Calculated properties

At the r2SCAN meta-GGA level, CaInSn in P63/mmc (at 1 GPa) shows a N(E) within ~0.2 eV of EF of 0.309 states/eV per atom. At the r2SCAN meta-GGA level, CGe2Si2 in Imm2 (at 8 GPa) shows a N(E) within ~0.2 eV of EF of 0.072 states/eV per atom. According to TASK, Co2Ga2IrMn2Pd in P-4m2 has a N(E) within ~0.2 eV of EF of 0.426 states/eV per atom, a spin polarization near the Fermi level of -22.88 % and a maximum local spin moment of 3.817 μ_B. According to DFT (PBEsol), CoCuIn2Ni2 in P3m1 (-1.5% isotropic strain within the (0001) plane) has a N(E) within ~0.2 eV of EF of 0.644 states/eV per atom, a spin polarization near the Fermi level of -7.93 %, a maximum local spin moment of 0.606 μ_B, a strain energy of 6.986 meV atom⁻¹ and a half-trace of the in-plane stress tensor (compression negative) of -5.026 GPa. At the r2SCAN meta-GGA level, BaAg2Sn3 in P6/mmm shows a N(E) within ~0.2 eV of EF of 0.399 states/eV per atom. At the r2SCAN meta-GGA level, D019 Fe3Ga (-1.5% isotropic strain within the (0001) plane) shows a N(E) within ~0.2 eV of EF of 0.458 states/eV per atom, a spin polarization near the Fermi level of -37.63 % and a maximum local spin moment of 2.485 μ_B. Experiment gives unstrained Fe3Ga (Fm-3m) an ordered moment of 2.18 μB (for Fe, 298 K, site D). At the r2SCAN meta-GGA level, CrMnPt6 in P4/mmm shows a N(E) within ~0.2 eV of EF of 1.086 states/eV per atom, a spin polarization near the Fermi level of 42.29 % and a maximum local spin moment of 4.078 μ_B. According to r2SCAN meta-GGA, Mn2NbV3 in P4/mmm has a N(E) within ~0.2 eV of EF of 0.661 states/eV per atom, a G_Hill of 72.63 GPa, an E_VRH of 196.3 GPa, a C11 of 401.0 GPa, a C12 of 122.0 GPa and a C13 of 175.1 GPa. At the SCAN+rVV10 level, AlNb4 in Fmmm (under uniaxial strain of +1.5% in the [001] direction) shows a N(E) within ~0.2 eV of EF of 0.934 states/eV per atom. At the r2SCAN meta-GGA level, HfMgTi2Sb2 in I4mm (remark: doubtful: the average over energy may be far from the value at the Fermi level itself, and can even change the other way) shows a N(E) within ~0.2 eV of EF of 0.810 states/eV per atom. According to r2SCAN meta-GGA, HfSb in Fm-3m has a N(E) within ~0.2 eV of EF of 0.570 states/eV per atom, an average electron speed at the Fermi level of 7.047 10⁵ m/s and an energy difference ΔE with respect to the P63/mmc phase of 133.6 meV atom⁻¹. According to DFT (PBEsol), TiFeAl in I4mm has a N(E) within ~0.2 eV of EF of 0.944 states/eV per atom, an average electron speed at the Fermi level of 1.596 10⁵ m/s, a spin polarization near the Fermi level of 5.38 % and a maximum local spin moment of 0.509 μ_B. At the r2SCAN-L level, As2La2O2TiZn in P-4m2 shows a N(E) within ~0.2 eV of EF of 0.529 states/eV per atom. According to r2SCAN meta-GGA, Pd5Si in P-62m has a N(E) within ~0.2 eV of EF of 0.633 states/eV per atom. At the r2SCAN+rVV10 level, AsLaPdRhSb in P4/nmm shows a N(E) within ~0.2 eV of EF of 0.404 states/eV per atom. At the TASK level, Au3In2 in Fddd shows a N(E) within ~0.2 eV of EF of 0.268 states/eV per atom. According to rev-vdW-DF2, Mo2ReS4Se2 in Cm (at 1 GPa) has a N(E) within ~0.2 eV of EF of 0.559 states/eV per atom. At the r2SCAN meta-GGA level, ThSi2-type YSi2 in I41/amd (+0.5% biaxial strain in the (110) plane) shows a N(E) within ~0.2 eV of EF of 0.402 states/eV per atom, a strain energy of 0.511 meV atom⁻¹ and a half-trace of the in-plane stress tensor (compression negative) of 0.843 GPa. According to SOGGA, CeCoNiSb2 in P4/nmm has a N(E) within ~0.2 eV of EF of 1.365 states/eV per atom. According to DFT (PBEsol), α-Ti in P63/mmc (remark: doubtful: the average over energy may be far from the value at the Fermi level itself, and can even change the other way) has a N(E) within ~0.2 eV of EF of 1.136 states/eV per atom. According to r2SCAN meta-GGA, Pt2Si2U in P4/nmm has a N(E) within ~0.2 eV of EF of 0.605 states/eV per atom, a spin polarization near the Fermi level of 14.36 % and a maximum local spin moment of 2.252 μ_B. When it is measured, the ordered moment is 1.67 μB (for U). According to r2SCAN+D3(BJ), F6HgTc in C2/m (shear strain of +3.38% between the [001] and [010] directions) (remark: doubtful: the average over energy may be far from the value at the Fermi level itself, and can even change the other way) has a N(E) within ~0.2 eV of EF of 1.413 states/eV per atom. At the DFT-LDA level, AgBi2Sb in Pmmm shows a N(E) within ~0.2 eV of EF of 0.462 states/eV per atom. According to DFT (PBEsol), Hf3Pd in Pm-3n has a N(E) within ~0.2 eV of EF of 1.145 states/eV per atom.